Simulation summary

Q: What does LAK on r²SCAN geometries give for an O atom (bonded to 1 In and 3 Zn; 3.09 Å from the defect) at an O vacancy holding two H (charge 0; as two H on metals; the missing O was bonded to 3 Zn; nearest metals Zn at 1.6 Å, Zn at 2.1 Å, Zn at 2.3 Å, Zn at 3.1 Å and In at 3.7 Å) in amorphous InGaZnO4 (cooled at 270 K/ps) (remark: such values missed their lab check; a learned potential made the glass)?
A: The electric quadrupole coupling constant C_Q of the O-17 nucleus is -1.15 MHz.